crystal	symmetry	case	observed	theory	remark	result
Hf2Te11	Amm2	-	-	r2SCAN+D4	-	volume 35.4 Å³/atom
magnesium titanate	Ibca	-	MgTiO3 (R-3): density 3.91 g/cm³ (298 K)	r²SCAN	-	density 3.87 g/cm³; energy above competing phases 21 meV/atom; cohesive energy 6.20 eV/atom
Rb4Gd2MgHfO8	Cmcm	-	-	HSE06	-	calculated band gap with spin-orbit coupling 4.79 eV
Ga4SbAs2P	Pmn21	-	-	r2SCAN+rVV10	-	bulk modulus 72 GPa
zinc metaborate	R-3	-	-	HSE06	-	calculated band gap 6.97 eV
Ca2Ru2O7	Fd-3m	(111)-oriented surface	-	r²SCAN	may be polar	surface energy 1.21 J/m2
C49 titanium digermanide	-	-	TiGe2 (TiSi2 type, Fddd): density 6.69 g/cm³ (X-ray)	PBEsol	-	density 6.81 g/cm³; energy above competing phases 15 meV/atom; states at Fermi level 0.29 per eV per atom
CuMo6Te8	P-1	-	-	r²SCAN	-	density 7.44 g/cm³; cohesive energy 3.94 eV/atom; states at Fermi level 0.456 per eV per atom
GeSi11As	Cm	treated as non-magnetic	-	HSE06	-	volume 20.6 Å³/atom
CdZn7P16	C2	-	-	r2SCAN+rVV10	-	density 3.71 g/cm³; energy above competing phases 4 meV/atom; cohesive energy 3.20 eV/atom
Pr2IrAg	P4/mmm	-	-	r²SCAN	-	density 9.79 g/cm³; energy above competing phases 88 meV/atom; states at Fermi level 0.76 per eV per atom
Ca6Sn13Te20	P4/mmm	(102) surface	-	r2SCAN+rVV10	perhaps lowered by a distortion	surface energy 0.40 J/m2
HfZrIr2Sb2	P-4m2	(112)-oriented surface	-	r²SCAN	-	surface energy 1.78 J/m2
CeMg16Si7O32	P-43m	-	-	r2SCAN0	-	formation energy -3.08 eV/atom
Ti6Ru7Be	R-3	(21-30)-oriented surface	-	r²SCAN	-	surface energy 2.90 J/m2
Cs4Bi2O5	P-1	-	-	HSE06	-	calculated least direct gap 3.67 eV
LuZrN2	Pmma	-	-	PBEsol	-	bulk modulus 225 GPa
Ba2FeWO6	Fm-3m	(100)-oriented surface	-	r²SCAN	-	surface energy 1.18 J/m2
TaNi4Be	R3m	-	-	r²SCAN	-	shear modulus 112 GPa; Young's modulus 289 GPa
Y6Ge4SiTe	Pmmn	-	-	r²SCAN	-	shear modulus 48 GPa; Young's modulus 118 GPa
YSbO3	P21/c	-	-	r²SCAN	-	electronic permittivity by r2SCAN 4.04
NdYC	R-3m	-	-	rev-vdW-DF2	-	barrier to sliding, at the harder gap if there are two 8.15 meV/Å²
Na15LiSi7O20(O2)2	P1	-	-	HSE06	-	calculated band gap 5.11 eV
KSc2O2N	P-3m1	(0001)-oriented surface	-	r2SCAN+rVV10	-	surface energy 1.03 J/m2